* Cd5HgS3Se3 [Cm]: PET-OMAD-S (machine-learned potential) formation energy -0.5 eV atom⁻¹
* W4ReMo3Sn4 [Amm2]: HSE06 (remark: doubtful: it includes the strain energy of another functional's geometry) formation energy 0.0 eV atom⁻¹
* HfCoPt2 [P4/mmm]: r²SCAN (remark: doubtful: it includes the strain energy of another functional's geometry) formation energy -0.9 eV atom⁻¹
* Ba2SrAg [R3m]: LDA formation energy 0.0 eV atom⁻¹
* InGaAl3P5 [Imm2]: r²SCAN formation energy -0.6 eV atom⁻¹
* Sb3Se4 [R-3m], atomically thin sheet, 1 layer: LDA formation energy -0.1 eV atom⁻¹
* Sc2LiAl2 [P4/mbm]: r²SCAN formation energy -0.3 eV atom⁻¹
* Hf3TiS5Se3 [Cm]: HSE06+D3(BJ) (remark: doubtful: it includes the strain energy of another functional's geometry) formation energy -1.6 eV atom⁻¹
* LiNbSO [C2/m]: WC (remark: doubtful: it includes the strain energy of another functional's geometry) formation energy -1.9 eV atom⁻¹
* Zr2Nb2BiSb [Cmcm]: PBEsol formation energy -0.4 eV atom⁻¹
* Ba6NO3F2 [C2/m]: r2SCAN+D3(BJ)-ATM formation energy -2.6 eV atom⁻¹
* PdNb2S4Se2 [C2/m], atomically thin sheet, 1 layer: SevenNet-0 (machine-learned potential) (remark: doubtful: it includes the strain energy of another functional's geometry) formation energy -0.8 eV atom⁻¹
* Ca2GeS4 [Fddd]: LDA (remark: doubtful: it includes the strain energy of another functional's geometry) formation energy -1.5 eV atom⁻¹
* KAsSeO6 [P312]: SevenNet-0 (machine-learned potential) formation energy -1.1 eV atom⁻¹
* ordered Ba0.25Sr0.75O2 [Fmmm]: PBEsol formation energy -2.0 eV atom⁻¹
* Ge2Sn3SiC6 [P1]: PBEsol formation energy 0.7 eV atom⁻¹
* Cs2NbSeCl5 [I4mm]: r²SCAN formation energy -1.8 eV atom⁻¹
* CaSn2Bi2 [R-3m]: LDA (remark: doubtful: it includes the strain energy of another functional's geometry) formation energy -0.3 eV atom⁻¹
* LaPdAs [P63/mmc]: r²SCAN formation energy -1.4 eV atom⁻¹
* Mo2IrPt5 [Amm2]: LDA formation energy -0.3 eV atom⁻¹
* ZnPSeS2 [C2/m], atomically thin sheet, 1 layer: rVV10 formation energy -0.4 eV atom⁻¹
* Nb2CrMo3 [R-3m]: rSCAN (remark: doubtful: it includes the strain energy of another functional's geometry) formation energy 0.1 eV atom⁻¹
* Mg2Zn2S3Te [Cm]: r2SCAN-L (remark: doubtful: it includes the strain energy of another functional's geometry) formation energy -1.1 eV atom⁻¹
* Ti2Pd3 [Cmcm]: HSE06 (remark: doubtful: it includes the strain energy of another functional's geometry) formation energy -0.7 eV atom⁻¹
* BaAg2Bi2 [P4/nmm]: r2SCAN+SOC (remark: doubtful: it includes the strain energy of another functional's geometry) formation energy -0.5 eV atom⁻¹
* Rb2K4SbBi [P-6m2]: r²SCAN formation energy -0.5 eV atom⁻¹
* KSrRhH6 [F-43m]: mBEEF (remark: doubtful: it includes the strain energy of another functional's geometry) formation energy -0.6 eV atom⁻¹
* CoIrRu16 [C2/m]: vdW-DF2 (remark: doubtful: it includes the strain energy of another functional's geometry) formation energy 0.2 eV atom⁻¹
* Sc6MgZnO2 [Fm-3m]: MS0 formation energy -1.4 eV atom⁻¹
* YTi3O6 [R3]: r²SCAN formation energy -3.3 eV atom⁻¹
* IrRh6Co7 [P3m1]: HSE06 (remark: doubtful: the cell isn't fully relaxed) formation energy -0.1 eV atom⁻¹
* Y2O2BrI [P4mm]: MS0 (remark: doubtful: it includes the strain energy of another functional's geometry) formation energy -3.1 eV atom⁻¹